Calculated properties

According to DFT-r2SCAN, Cd2AuZn3 (space group #166) (-1% biaxial strain parallel to (0001)) has a N(E) within ~0.2 eV of EF of 0.247 states/eV per atom and a direction-averaged in-plane stress σip (positive for tension) of -1.191 GPa.
At the DFT-PBEsol level, CrIr4 (space group #87) shows a N(E) within ~0.2 eV of EF of 0.934 states/eV per atom.
According to mBEEF, Ag2Cu7 (space group #162) has a N(E) within ~0.2 eV of EF of 0.274 states/eV per atom.
At the rVV10+SOC level, HfTaSe3Te (space group P3m1) shows a N(E) within ~0.2 eV of EF of 0.483 states/eV per atom.